First-principles data

BEEF-vdW gives Bi replacing Hf (Bi_Hf) in TaHfSe2Te2 (space group P2/m) (1 in every 4 substituted) (remark: doubtful: it includes the strain energy of another functional's geometry) a substitution energy E_sub of 3.05 eV.

DFT-HSE06 gives Al replacing vanadium (Al_V) in A15 CoV3 (1 in every 24 substituted) a substitution energy E_sub of -0.20 eV.

DFT-PBEsol gives Ag replacing Au (Ag_Au) in AuRuNb6 (space group Pm-3) (1 in every 4 substituted) a substitution energy E_sub of 1.20 eV.

vdW-DF-C09 predicts that Ag replacing Pd (Ag_Pd) in Al3Pd2Ba (space group P6/mmm) (1 in every 12 substituted) (remark: doubtful: it includes the strain energy of another functional's geometry) has a substitution energy E_sub of 1.00 eV.

PET-OMAD-S (machine-learned potential) predicts that Hf replacing Ta (Hf_Ta) in A15 SnTa3 (1 in every 24 substituted) has a substitution energy E_sub of -0.11 eV.

DFT-HSE06 predicts that Al replacing Zn (Al_Zn) (site 1 of 3) in ordered Cd0.5Zn0.5Te (space group P1) (1 in every 6 substituted) (remark: doubtful: it includes the strain energy of another functional's geometry) has a substitution energy E_sub of 1.37 eV.

PET-MAD-S 1.6 (machine-learned potential) predicts that Hf replacing vanadium (Hf_V) in V2TaGe6 (space group C222) (1 in every 8 substituted) has a substitution energy E_sub of -0.81 eV.

r2SCAN+rVV10 predicts that Cu replacing Ge (Cu_Ge) in β-Ge3N4 (space group P63/m) (1 in every 18 substituted) has a substitution energy E_sub of 4.94 eV.

r2SCAN+rVV10 predicts that S replacing N (S_N) (site 5 of 6) in TaZr2Hf3N6 (space group P3m1) (1 in every 24 substituted) has a substitution energy E_sub of 2.65 eV.

DFT-r2SCAN gives Nb replacing Ti (Nb_Ti) (site 1 of 2) in Ti3GeO8 (space group P-4m2) (1 in every 12 substituted) a substitution energy E_sub of 1.67 eV.

r2SCAN+D4+SOC gives Si replacing P (Si_P) (3-fold site) in InCdCsP2 (space group C2/m) (1 in every 12 substituted) a substitution energy E_sub of 2.05 eV.

PBEsol+D3(BJ) gives Se replacing Te (Se_Te) in Na3TeH (space group P63/mmc) (1 in every 6 substituted) (remark: doubtful: it includes the strain energy of another functional's geometry) a substitution energy E_sub of -0.22 eV.

PET-OMat-S (machine-learned potential) gives Sn replacing Ga (Sn_Ga) in ordered In0.25Ga0.75P0.25Sb0.75 (space group R3m) (1 in every 12 substituted) a substitution energy E_sub of 0.54 eV.

DFT-HSE06 gives In replacing Zn (In_Zn) in Zn2Ni6N (space group P4/mmm) (1 in every 8 substituted) a substitution energy E_sub of 0.11 eV.

DFT (LDA) gives Zn replacing Mo (Zn_Mo) in rhombohedral MoB2 (1 in every 8 substituted) (remark: doubtful: it includes the strain energy of another functional's geometry) a substitution energy E_sub of 3.00 eV.

PET-MAD-S 1.6 (machine-learned potential) gives Sr replacing Ca (Sr_Ca) (15-fold site) in Ni12Ca2P7 (space group P-6) (1 in every 4 substituted) a substitution energy E_sub of 0.85 eV.

PET-OMat-S (machine-learned potential) predicts that I substituting for Se (site 1 of 2) in TaSe2 (space group Cm) (1 in 24) (remark: doubtful: it includes the strain energy of another functional's geometry) has a substitution energy E_sub of 0.45 eV.

DFT-r2SCAN gives Cu replacing Zn (Cu_Zn) in ZnWNb6 (space group I4/mmm) (1 in every 4 substituted) a substitution energy E_sub of 0.33 eV.

r2SCAN+rVV10 predicts that Be replacing Ga (Be_Ga) (site 2 of 3) in Ga5InPAs5 (space group P2) (1 in every 10 substituted) (remark: doubtful: it includes the strain energy of another functional's geometry) has a substitution energy E_sub of 0.76 eV.

DFT-PBEsol gives Al replacing Ga (Al_Ga) in GaIn2As2Sb (space group P-3m1) (1 in every 4 substituted) a substitution energy E_sub of -0.35 eV.

MACE-MPA-0 (machine-learned potential) predicts that Cd replacing Al (Cd_Al) in AlPd3Pt4 (space group C2/m) (1 in every 4 substituted) has a substitution energy E_sub of 2.01 eV.

MACE-MPA-0 (machine-learned potential) gives Nb replacing Sc (Nb_Sc) in InRuZrSc (space group P4mm) (1 in every 8 substituted) a substitution energy E_sub of 1.12 eV.

DFT-r2SCAN predicts that Zn substituting for Ga in Ag2GaBO4 (space group I-4) (1 in 5) has a substitution energy E_sub of 2.27 eV.

r2SCAN+rVV10 gives Mg substituting for Nb in A15 Nb3Al (space group Pm-3n) (1 in 24) a substitution energy E_sub of 0.46 eV.